compound & symmetry & case & theory & result \\
\hline
CaCd$_{2}$ZnSe$_{4}$ & I$\bar{4}$2m & - & r²SCAN+rVV10 & κ$_{L}$ along the highest-κ direction at 300 K (r2SCAN, BTE) 1.93 W/(m K) \\
CaSnI$_{4}$ & C2/m & - & r²SCAN+rVV10 & κ$_{L}$ along the highest-κ direction at 300 K (r2SCAN, BTE) 1.49 W/(m K) \\
anhydrite (CaSO$_{4}$) & - & - & r²SCAN+rVV10 & κ$_{L}$ along the highest-κ direction at 300 K (r2SCAN, BTE) 6.36 W/(m K) \\
AgZnGaTe$_{3}$ & C222$_{1}$ & temperature: 300 & r2SCAN meta-GGA & κ$_{L}$ along the highest-κ direction at 300 K (r2SCAN, BTE) 3.19 W/(m K); average lattice thermal conductivity κ$_{L}$ at 300 K without isotope scattering (Boltzmann transport equation, r2SCAN) 2.86 W/(m K); four-phonon scattering rate of heat-carrying phonons normalized to their total rate at 300 K (Boltzmann equation, r2SCAN functional) 19.6 %; thermal-conductivity-weighted median phonon mean free path at 300 K from r2SCAN BTE calculations 126.4 nm; lattice thermal conductivity κ$_{a}$ at 300 K from r2SCAN BTE calculations 2.42 W/(m K); κ$_{lat}$,b (300 K, BTE, r2SCAN) 2.89 W/(m K) \\